First-principles data

With r2SCAN, we obtain for hexagonal ZrP (space group P63/mmc) a C11 of 220 GPa, a C12 of 93.5 GPa, a C13 of 99.0 GPa, a C33 of 263 GPa and a C44 of 125 GPa. With r2SCAN+rVV10, we obtain for Sn3Te3Se (space group P21/m) a C44 of 13.9 GPa, a C55 of 12.6 GPa, a C66 of 31.8 GPa, a C15 of 3.5 GPa, a C25 of 3.2 GPa and a C35 of 2.2 GPa. Calculations on Al5AuFe4 (space group P4/mmm) with r2SCAN yield a C11 of 183 GPa, a C12 of 83.6 GPa, a C13 of 93.1 GPa, a C33 of 212 GPa, a C44 of 98.4 GPa and a C66 of 130 GPa. Calculations on Ta4SiB (space group P4/mcc) with r2SCAN yield a C11 of 438 GPa, a C12 of 141 GPa, a C13 of 152 GPa, a C33 of 412 GPa, a C44 of 178 GPa and a C66 of 174 GPa. Calculations on LiBC2O4F2 (space group Cmcm) with r2SCAN yield a C11 of 52.7 GPa, a C12 of 6.5 GPa, a C13 of 9.1 GPa, a C22 of 49.2 GPa, a C23 of -0.6 GPa and a C33 of 36.5 GPa. Calculations on RhNi2La2 (space group Immm) with r2SCAN (remark: elastically unstable) yield a C44 of -0.8 GPa, a C55 of 6.5 GPa and a C66 of 42.3 GPa. Calculations on CaC8O4F4·4H2O (space group P21/m) with r2SCAN+rVV10 yield a C11 of 34.5 GPa, a C12 of 25.0 GPa, a C13 of 18.3 GPa, a C22 of 110 GPa, a C23 of 34.6 GPa and a C33 of 62.0 GPa. Calculations on ZnAuPt2 (space group P4/mmm) with r2SCAN yield a C11 of 288 GPa, a C12 of 141 GPa, a C13 of 181 GPa, a C33 of 226 GPa, a C44 of 61.5 GPa and a C66 of 39.4 GPa. Calculations on C5H16NO5P (space group P-1) with r2SCAN+rVV10 yield a C11 of 33.9 GPa, a C12 of 4.9 GPa, a C13 of 19.1 GPa, a C22 of 29.3 GPa, a C23 of 11.6 GPa and a C33 of 43.6 GPa. With r2SCAN, we obtain for CaYAl3O7 (space group P21) a C44 of 82.6 GPa, a C55 of 46.6 GPa, a C66 of 30.6 GPa, a C15 of -5.3 GPa, a C25 of -1.4 GPa and a C35 of -4.3 GPa. With r2SCAN+rVV10, we obtain for C8H12MgN2O8 (space group P21/c) a C11 of 52.4 GPa, a C12 of 44.8 GPa, a C13 of 13.9 GPa, a C22 of 120 GPa, a C23 of 11.0 GPa and a C33 of 41.9 GPa. With r2SCAN, we obtain for ZrTa8Nb2 (space group C2/m) a C44 of 50.2 GPa, a C55 of 50.8 GPa, a C66 of 49.4 GPa, a C15 of 3.1 GPa, a C25 of -0.5 GPa and a C35 of 0.4 GPa. With r2SCAN, we obtain for Rh4Ni2Sc2P (space group I4/mmm) a C11 of 271 GPa, a C12 of 161 GPa, a C13 of 145 GPa, a C33 of 260 GPa, a C44 of 33.4 GPa and a C66 of 69.1 GPa. Calculations on C10H12N2O7 (space group P1) with r2SCAN+rVV10 yield a C44 of 11.9 GPa, a C55 of 21.4 GPa, a C66 of 11.0 GPa, a C14 of 2.2 GPa, a C15 of -15.5 GPa and a C16 of -3.5 GPa. With r2SCAN, we obtain for Zn2Au5Ba5 (space group C2/m) a C46 of 5.0 GPa. With r2SCAN+rVV10, we obtain for NbZrTe3 (space group C2/m) a C44 of 59.1 GPa, a C55 of 49.4 GPa, a C66 of 54.1 GPa, a C15 of -12.8 GPa, a C25 of -0.2 GPa and a C35 of 4.7 GPa. With r2SCAN, we obtain for AgPd2P2O8 (space group Fddd) a C11 of 154 GPa, a C12 of 58.2 GPa, a C13 of 58.5 GPa, a C22 of 109 GPa, a C23 of 72.1 GPa and a C33 of 209 GPa. Calculations on Hf2MnFe3 (space group R-3m) with r2SCAN yield a C11 of 291 GPa, a C12 of 97.2 GPa, a C13 of 72.5 GPa, a C33 of 278 GPa, a C44 of 79.9 GPa and a C14 of 8.8 GPa. Calculations on TaHf3N (space group Pm-3m) with r2SCAN yield a C11 of 281 GPa, a C12 of 123 GPa and a C44 of 122 GPa. Calculations on Ru2MgB2 (space group P4/mbm) with r2SCAN yield a C11 of 348 GPa, a C12 of 204 GPa, a C13 of 125 GPa, a C33 of 494 GPa, a C44 of 123 GPa and a C66 of 81.0 GPa. Calculations on Pd3La3Ge (space group Imm2) with r2SCAN yield a C11 of 104 GPa, a C12 of 54.9 GPa, a C13 of 57.0 GPa, a C22 of 105 GPa, a C23 of 67.9 GPa and a C33 of 85.3 GPa. With r2SCAN, we obtain for Al2Ga5Mg2 (space group P-1) a C11 of 82.8 GPa, a C12 of 36.0 GPa, a C13 of 40.7 GPa, a C22 of 96.5 GPa, a C23 of 34.5 GPa and a C33 of 108 GPa. With r2SCAN, we obtain for Ru2MgBaO8 (space group P-3) a C15 of 1.0 GPa. Calculations on C25H32N2O7 (space group P1) with r2SCAN+rVV10 yield a C44 of 4.1 GPa, a C55 of 4.7 GPa, a C66 of 3.7 GPa, a C14 of 1.6 GPa, a C15 of 0.6 GPa and a C16 of -2.5 GPa.